1. BaGe<sub>2</sub>Si<sub>2</sub> (P-3m1, no. 164): DFT (PBEsol) formation energy -0.21 eV per atom
2. WPdNi<sub>4</sub> (F-43m, no. 216): r²SCAN+rVV10 formation energy -0.03 eV per atom
3. Y<sub>2</sub>PtIn (P4/mmm, no. 123): BEEF-vdW formation energy -0.84 eV per atom
4. AuPdIn (C2/m): r²SCAN+SOC formation energy -0.39 eV per atom
5. Na<sub>2</sub>TlInI<sub>4</sub> (P2/m, no. 10): GAM (remark: doubtful: it includes the strain energy of another functional's geometry) formation energy -0.99 eV per atom
6. Fr<sub>2</sub>CuAgS<sub>3</sub>O (Cm, no. 8): SCAN (remark: doubtful: it includes the strain energy of another functional's geometry) formation energy -0.68 eV per atom
7. K<sub>2</sub>NaLuF<sub>6</sub> (I4/m, no. 87): DFT (PBEsol) formation energy -3.30 eV per atom
8. Rb<sub>2</sub>NaAlF<sub>6</sub> (P-3m1, no. 164): revTPSS (remark: doubtful: it includes the strain energy of another functional's geometry) formation energy -3.12 eV per atom
9. SrMg<sub>2</sub>Y (Fm-3m, no. 225): r2SCAN meta-GGA formation energy -0.02 eV per atom
10. Tl<sub>3</sub>InP<sub>2</sub>As<sub>2</sub> (C2, no. 5): PET-OMAD-S (machine-learned potential) formation energy 0.09 eV per atom
11. CSi<sub>11</sub> (P3m1, no. 156): HSE06 hybrid DFT (remark: doubtful: it includes the strain energy of another functional's geometry) formation energy 0.19 eV per atom
12. CaLiLuIn (F-43m, no. 216): HSE06 hybrid DFT formation energy -0.30 eV per atom
13. SrNiCuSi (R3m, no. 160): DFT (PBEsol) formation energy -0.42 eV per atom
14. LaFI<sub>2</sub> (P6<sub>3</sub>/mmc, no. 194): PET-MAD-S 1.6+D3(BJ) (machine-learned potential) formation energy -2.92 eV per atom
15. CaGa2SiP4 (I-42m): OFR2 formation energy -0.44 eV per atom
16. SrPt2Au3 (P6/mmm): r2SCAN meta-GGA formation energy -0.48 eV per atom
17. Mg<sub>6</sub>InSn (P4/mmm, no. 123): SevenNet-l3i5 (machine-learned potential) formation energy -0.10 eV per atom
18. Cu<sub>3</sub>Al (P6<sub>3</sub>/mmc, no. 194): HSE06 hybrid DFT (remark: doubtful: it includes the strain energy of another functional's geometry) formation energy -0.18 eV per atom [lab value: Cu3Al (phase not stated): formation enthalpy = -16.8 kcal/mol (298 K)]
19. Ni<sub>2</sub>SnSb (P-6m2, no. 187): DFT-LDA formation energy -0.23 eV per atom
20. Ag2In2TeS3 (C2): DFT-LDA (remark: doubtful: it includes the strain energy of another functional's geometry) formation energy -0.38 eV per atom
21. CaGa<sub>2</sub>P<sub>2</sub>O<sub>7</sub> (R32, no. 155): PBEsol+D3(BJ) (remark: doubtful: it includes the strain energy of another functional's geometry) formation energy -2.10 eV per atom
22. K<sub>2</sub>AcLaSe<sub>4</sub> (P2/m, no. 10): r2SCAN meta-GGA formation energy -2.10 eV per atom
23. AlPS<sub>2</sub>Se<sub>2</sub> (C2, no. 5): DFT (PBEsol) formation energy -0.47 eV per atom
24. ordered Mg<sub>0.25</sub>Zn<sub>0.75</sub>S<sub>0.5</sub>Te<sub>0.5</sub> (R3m, no. 160): DFT (PBEsol) formation energy -0.61 eV per atom